First-principles data

Formula, Space group, System, Functional, Remark, Result
amorphous SiO2 with a surface OH density of 4.1 nm⁻², -, "band of the rock of CH2 bonded to C and N (mixed with the rock of CH3 bonded to C; rock of CH3 bonded to N; the higher in wavenumber of 2 such; 2 modes per cell) at the reacting site before the step O-H* + O-Hf(NEtMe)3* → (O)2Hf(NEtMe)2* + HNEtMe (earlier: Hf(NEtMe)4 binds at O-H and loses NEtMe as HNEtMe), 1.5 nm² cell", rev-vdW-DF2, "not checked against measurements; one small patch, and a learned potential made the glass", IIR per cell (E ⊥ surface) 2.1 km/mol
the reaction CH2CC* → CH2C* + C* on Ru/Si-terminated CsCl-type RuSi(110), -, -, optB88-vdW//rev-vdW-DF2, not checked against measurements, "reaction energy relative to isolated adsorbed species, without coadsorbate interactions 0.13 eV"
GaAl7N8, Cm, "interstitial Ta, an ordered alloy", r2SCAN with HSE06 band edges, "a lower state may be missing; not converged with the cell's size; spin-orbit coupling matters here, and is left out; less sure for a partly filled d or f shell; the host's gap may be too narrow", E(+/0) - E_VBM 3.63 eV; donor ionization energy (+/0) 1.60 eV; acceptor ionization energy (0/-) 3.97 eV; E_CBM - E(0/-) 1.26 eV
amorphous Si3N4 with 4.3 NH2 and 4.3 NH per nm², -, "reaction N-H* + HBpin → N-B(pin)* + H2 (HBpin = pinacolborane), 1.16 nm² cell", HSE06-D3(BJ)//r2SCAN+rVV10, r2SCAN+rVV10 missed its lab check on barriers; its edge-sharing tetrahedra may be unusually reactive; one patch of a glass that a learned potential made; the slab has a lower form, transition-state energy relative to the adsorbed state 1.04 eV; apparent barrier (transition state vs. separated reactants) 0.02 eV
AlAs, F-43m, "90° Shockley partial, Burgers vector 1/6⟨112⟩, line along ⟨110⟩, glide plane (111), core structure: glide set, with the double-period reconstruction, dipole array with cores 20 Å apart", DFT (r2SCAN), not checked against measurements, "average dislocation core energy of the Al-core and As-core dislocations, core cutoff radius b 0.279 eV/Å; total energy per unit length of dislocation line, E_core + Eel + ESF, Al/As core average 0.624 eV/Å; pre-logarithmic factor of the dislocation elastic energy 0.161 eV/Å; excess volume per unit length, mean of the Al and As cores 0.3 Å³/Å"
the gas-phase reaction Te(OH)2 → Te(OH) + OH, -, -, PBE0-D3(BJ), not checked against measurements, "enthalpy of bond dissociation at 298 K 277.4 kJ mol⁻¹; reaction entropy change at 298 K, 1 bar 149 J/(mol K)"
"amorphous multicomponent oxide with In, Ga and Zn cations in a mole ratio of 3:1:2", -, "O atom (bonded to 3 In and 1 Zn at 2.08 to 2.32 Å), defect-free, quenched sample 7", LAK on r2SCAN geometries, such values missed their lab check; a learned potential made the glass, electric quadrupole coupling constant C_Q of the O-17 nucleus -3.02 MHz
"ABC-type thermal ALD of Rh on Rh(111) with Rh(acac)(cod) (A), O2 (B) and H2 (C)", -, "doses: 10 Pa for 2 s then 100 Pa for 10 s then 100 Pa for 10 s, with 5 s purges, acac: acetylacetonate, cod: 1,5-cyclooctadiene", a mean-field microkinetic model on optB88-vdW//rev-vdW-DF2 (worse than guessing on published processes), "this model missed its lab check; the model has no sink for the precursor's carbon, so any that stays limits growth; no growth of Rh; that may be false, as this functional puts deposition too far uphill; not yet steady", "net GPC (Rh, 100 °C) 0.011 atoms/nm²"
Ru2B3, No. 194, r2SCAN structure, hybrid DFT (HSE06), -, Fermi velocity averaged over the Fermi surface 8.58 ×10⁵ m/s
amorphous In-Ga-Zn oxide (In:Ga:Zn = 2:2:1), -, "In atom (with a share of the trapped electrons; neighbours O at 2.14, 2.19, 2.25 and 2.64 Å; nearest metal Zn at 2.62 Å; 3.21 Å from the defect) at interstitial H (charge -1; as a hydroxyl; nearest metals In at 2.6 Å, In at 2.8 Å, In at 2.9 Å, Ga at 3.0 Å and In at 3.1 Å)", DFT (r2SCAN), "not checked against measurements; a learned potential made the glass; the structure isn't a minimum in HSE06; metals trap two of the electrons, and in HSE06 such forms are almost never as stable as charge +1; includes a lasting rearrangement of the glass; without the cell's charged background, about 0.2 eV higher per unit of positive charge; with the core hole its sign may differ", "In 1s binding energy shift without final-state effects, relative to the In average in the defect-free film 0.25 eV; In 1s binding energy shift without final-state effects, relative to the same atom in the absence of the defect 0.22 eV"
Zr adatom on free-standing single-layer hexagonal BN with a four-atom vacancy (one N plus its three nearest neighbours) and 6 O-substituted rim atoms, -, -, rev-vdW-DF2 on r2SCAN+rVV10 geometries, the same calculation in r2SCAN+rVV10 missed its lab check, "binding energy at the global-minimum site with respect to the free atom, positive if bound 1.89 eV; energy relative to an adatom on the pristine sheet at its deepest site -0.80 eV"
single gas-phase pair of neutral O atoms, -, "lowest electronic state found, relative to the separate atoms", scalar-relativistic MP2, not checked against measurements; the basis may hold a barely bound electron too tightly, interaction energy at a separation of 0.7 Å 36.73 eV